Computed values

compound, space group, system, method, result
Hf6In5Sb, Cmmm, -, GGA-PBEsol, density of states N(E) averaged over approximately EF ± 0.4 eV 0.627 states/eV per atom; G_Hill 44.29 GPa; modulus of elasticity (Hill average) 116.8 GPa; Poisson's ratio from the Hill-averaged bulk and shear moduli 0.319; polycrystalline P-wave velocity 3.776 km s⁻¹; polycrystalline transverse sound velocity 1.948 km s⁻¹
Mo3Rh5, Amm2, "Mn_{Mo} (site 3 of 3), 1 in 12", HSE, density of states N(E) averaged over approximately EF ± 0.4 eV 0.562 states/eV per atom; spin polarization ratio near the Fermi energy 1.55 %; total magnetization of the cell 2.816 Bohr magnetons; maximum local spin moment 4.160 Bohr magnetons
TiNb2Si2, P4/mbm, "Al_{Si}, 1 in 12", HSEsol, density of states N(E) averaged over approximately EF ± 0.4 eV 0.214 states/eV per atom
Ti5MoBi2, I4/mmm, -, optB88-vdW, density of states N(E) averaged over approximately EF ± 0.4 eV 0.951 states/eV per atom
Sc5SiS5, C2/m, -, GGA-PBEsol, density of states N(E) averaged over approximately EF ± 0.4 eV 0.213 states/eV per atom
TaNbCu3Al3, P4mm, "Li substituting for Cu (next to 2 Al, 6 Cu, 2 Nb and 2 Ta), 1 in 12", r²SCAN, density of states N(E) averaged over approximately EF ± 0.4 eV 0.527 states/eV per atom
Ag2Au7Cu, Pm, -, GGA-PBEsol, density of states N(E) averaged over approximately EF ± 0.4 eV 0.275 states/eV per atom; maximum phonon frequency at Γ (simulation cell) 182.5 cm⁻¹
Mg2WPd9, P4/mmm, "Al_{Mg}, 1 in 8", GGA-PBEsol, density of states N(E) averaged over approximately EF ± 0.4 eV 0.640 states/eV per atom
CoPtNi3Al3, P4mm, "Ni_{Co}⁰, 32-atom cell", GGA-PBEsol, density of states N(E) averaged over approximately EF ± 0.4 eV 0.721 states/eV per atom
Ti5Ga11, P4mm, "Cd substituting for Ga (site 7 of 7), 4.55% Cd", GGA-PBEsol, density of states N(E) averaged over approximately EF ± 0.4 eV 0.421 states/eV per atom
La3InO, R-3m, "Tl_{In}, 1 in 7", r²SCAN, density of states N(E) averaged over approximately EF ± 0.4 eV 0.680 states/eV per atom
RuIr3S8, R-3, -, r²SCAN, density of states N(E) averaged over approximately EF ± 0.4 eV 0.599 states/eV per atom; mixing enthalpy with respect to Pa-3 IrS2 and Pa-3 RuS2 11.56 meV atom⁻¹
PdNiGa, P4/nmm, "Al_{Ga}, 1 in 8", BEEF-vdW, density of states N(E) averaged over approximately EF ± 0.4 eV 0.685 states/eV per atom
YbNi2Si2, I4/mmm, -, HISS, density of states N(E) averaged over approximately EF ± 0.4 eV 0.465 states/eV per atom
Zr5TiN6, P-3m1, -, r²SCAN, density of states N(E) averaged over approximately EF ± 0.4 eV 0.331 states/eV per atom
Sr2RhAuC, P4/mmm, -, GGA-PBEsol, density of states N(E) averaged over approximately EF ± 0.4 eV 0.386 states/eV per atom; G_Hill 34.24 GPa; modulus of elasticity (Hill average) 88.37 GPa; elastic modulus C11 116.8 GPa; elastic modulus C12 24.39 GPa; elastic modulus C13 23.45 GPa